Within transition-state theory on r2SCAN on r2SCAN+rVV10 geometries, one CO2 molecule in amorphous SiO2 of low density (remark: not checked against measurements; the glass is a bond-switching model; may hold only below about 10^4 Pa; uncertain by an order of magnitude or more; a real film may be far more permeable; in some cells what the saddle joins is unconfirmed, or a lower path may be missing, or the top is approximate, as no saddle converged, or one of the path's saddles is unconfirmed, so the barrier may be too low) is found to have a log₁₀[P/(mol m⁻¹ s⁻¹ Pa⁻¹)] for the dilute gas at 25 °C, 5-cell median of -15.6. One HCl molecule in a-C:H network whose H atomic fraction is 36% (represented by C$_{96}$H$_{54}$) was studied in transition-state theory on r2SCAN on r2SCAN+rVV10 geometries (remark: not checked against measurements; the glass is a bond-switching model; for the intact gas, which may also react with the glass; uncertain by an order of magnitude or more; a real film may be far more permeable; in some cells a lower path may be missing), where its log₁₀[P/(mol m⁻¹ s⁻¹ Pa⁻¹)] for the dilute gas at 200 °C, 5-cell median equals -42.8 and its log₁₀[P/(mol m⁻¹ s⁻¹ Pa⁻¹)] for the dilute gas at 400 °C, 5-cell median equals -34.5. One H2O molecule in amorphous SiCN:H dielectric whose H atomic fraction is 21% (represented by Si$_{46}$N$_{32}$C$_{26}$H$_{28}$) (bottleneck of one cell, ring = 9 Si + 4 C + 5 N, d(bottleneck center–nearest atom) = 1.68 Å in the unperturbed host, guest–host d$_{min}$ = 1.52 Å for H···N) was studied in transition-state theory on r2SCAN+rVV10 (remark: not checked against measurements; the glass is a bond-switching model; may hold only below about 10^1 Pa; for the intact gas, which may also react with the glass; uncertain by an order of magnitude or more; a real film may be far more permeable), where its log₁₀ gas permeability in mol·m/(m²·s·Pa), that cell, dilute limit, 25 °C equals -27.1. One CO molecule in organosilicate glass (SiCOH) with two methyl groups to three Si (modelled as Si27C18O45H54) (at one cell's bottleneck, centred 1.86 Å from the nearest atom of the undisturbed glass, closest contact C to H 2.44 Å) was studied in transition-state theory on r2SCAN+rVV10 (remark: not checked against measurements; the glass is a bond-switching model; uncertain by an order of magnitude or more; a real film may be far more permeable), where its log₁₀ gas permeability in mol·m/(m²·s·Pa), that cell, dilute limit, 25 °C equals -17.8, its log₁₀ gas permeability in mol·m/(m²·s·Pa), that cell, dilute limit, 200 °C equals -16.6 and its log₁₀ gas permeability in mol·m/(m²·s·Pa), that cell, dilute limit, 400 °C equals -16.0. One H2 molecule in Si$_{30}$C$_{10}$O$_{55}$H$_{30}$ model of organosilicate glass (SiCOH) with a methyl-to-silicon ratio of 1:3 (at the bottleneck in one periodic cell, closest contact 2.19 Å between H of the gas and H of the glass, opening centred 2.01 Å from the nearest atom of the undisturbed structure) was studied in transition-state theory on r2SCAN+rVV10 (remark: not checked against measurements; the glass is a bond-switching model; uncertain by an order of magnitude or more; a real film may be far more permeable), where its log₁₀ gas permeability in mol·m/(m²·s·Pa), that cell, dilute limit, 25 °C equals -13.5, its log₁₀ gas permeability in mol·m/(m²·s·Pa), that cell, dilute limit, 200 °C equals -12.9 and its log₁₀ gas permeability in mol·m/(m²·s·Pa), that cell, dilute limit, 400 °C equals -12.6. Within transition-state theory on r2SCAN+rVV10, one He atom in amorphous silicon oxycarbide with 9% C and no H (modelled as Si42C10O64) (at one cell's bottleneck, in a ring of 9 Si and 9 O atoms, centred 2.43 Å from the nearest atom of the undisturbed glass, closest contact He to O 2.46 Å) (remark: not checked against measurements; the glass is a bond-switching model; uncertain by an order of magnitude or more; a real film may be far more permeable) is found to have a log₁₀ gas permeability in mol·m/(m²·s·Pa), that cell, dilute limit, 25 °C of -14.3, a log₁₀ gas permeability in mol·m/(m²·s·Pa), that cell, dilute limit, 200 °C of -13.8, a log₁₀ gas permeability in mol·m/(m²·s·Pa), that cell, dilute limit, 400 °C of -13.5 and a log₁₀ gas permeability in mol·m/(m²·s·Pa), that cell, dilute limit, 900 °C of -13.2. Within transition-state theory on r2SCAN+rVV10, one N2 molecule in SiBCN glass (H atomic fraction 8%, model stoichiometry Si$_{28}$B$_{24}$N$_{54}$C$_{8}$H$_{10}$) (bottleneck site of one cell, centred 1.59 Å from the nearest atom of the original gas-free glass, encircled by 5 Si, 2 B and 7 N ring atoms, nearest contact nitrogen to hydrogen at 1.93 Å) (remark: not checked against measurements; the glass is a bond-switching model; for the intact gas, which may also react with the glass; uncertain by an order of magnitude or more; a real film may be far more permeable) is found to have a log₁₀ gas permeability in mol·m/(m²·s·Pa), that cell, dilute limit, 25 °C of -38.1, a log₁₀ gas permeability in mol·m/(m²·s·Pa), that cell, dilute limit, 200 °C of -29.7 and a log₁₀ gas permeability in mol·m/(m²·s·Pa), that cell, dilute limit, 400 °C of -25.4. One HF molecule in OSG (SiCOH) with one methyl group per Si atom (modeled as Si$_{22}$C$_{22}$O$_{33}$H$_{66}$) (at the bottleneck in one periodic cell, closest contact 1.98 Å between H of the gas and H of the glass, opening centred 1.59 Å from the nearest atom of the undisturbed structure) was studied in transition-state theory on r2SCAN+rVV10 (remark: not checked against measurements; the glass is a bond-switching model; may hold only below about 10^3 Pa; uncertain by an order of magnitude or more; a real film may be far more permeable), where its log₁₀ gas permeability in mol·m/(m²·s·Pa), that cell, dilute limit, 25 °C equals -13.7. Within transition-state theory on rev-vdW-DF2 on r2SCAN+rVV10 geometries, one Ar atom in glassy TiO$_{2}$ (remark: not checked against measurements; a learned potential made the glass; uncertain by an order of magnitude or more; a real film may be far more permeable; in some cells the gas only turns or shifts at the saddle, or the barrier is only a lower bound for its path, or a lower path may be missing, or what the saddle joins is unconfirmed, or the top is approximate, as no saddle converged) is found to have a log₁₀[P/(mol m⁻¹ s⁻¹ Pa⁻¹)] for the dilute gas at 25 °C, 5-cell median of -83.6, a log₁₀[P/(mol m⁻¹ s⁻¹ Pa⁻¹)] for the dilute gas at 200 °C, 5-cell median of -57.9 and a log₁₀[P/(mol m⁻¹ s⁻¹ Pa⁻¹)] for the dilute gas at 400 °C, 5-cell median of -44.9. One NH3 molecule in amorphous SiO2 with one OH group to six Si (modelled as Si36O75H6) (at one cell's bottleneck, in a ring of 9 Si and 9 O atoms, centred 1.73 Å from the nearest atom of the undisturbed glass, closest contact H to O 1.88 Å) was studied in transition-state theory on r2SCAN+rVV10 (remark: not checked against measurements; the glass is a bond-switching model; may hold only below about 10^-1 Pa; uncertain by an order of magnitude or more; a real film may be far more permeable), where its log₁₀ gas permeability in mol·m/(m²·s·Pa), that cell, dilute limit, 25 °C equals -22.3. One H2O molecule in glassy Si$_{4}$O$_{5}$N$_{2}$ was studied in transition-state theory on r2SCAN+rVV10 (remark: not checked against measurements; a learned potential made the glass; may hold only below about 10^2 Pa; for the intact gas, which may also react with the glass; uncertain by an order of magnitude or more; a real film may be far more permeable; in some cells a lower path may be missing, or the top is approximate, as no saddle converged), where its log₁₀[P/(mol m⁻¹ s⁻¹ Pa⁻¹)] for the dilute gas at 25 °C, 5-cell median equals -28.3. Within transition-state theory on rev-vdW-DF2 on r2SCAN+rVV10 geometries, one Ar atom in SiOCN glass (H atomic fraction 11%, model stoichiometry Si$_{40}$O$_{40}$N$_{18}$C$_{10}$H$_{14}$) (remark: not checked against measurements; the glass is a bond-switching model; uncertain by an order of magnitude or more; a real film may be far more permeable) is found to have a log₁₀[P/(mol m⁻¹ s⁻¹ Pa⁻¹)] for the dilute gas at 200 °C, 5-cell median of -26.9 and a log₁₀[P/(mol m⁻¹ s⁻¹ Pa⁻¹)] for the dilute gas at 400 °C, 5-cell median of -23.1.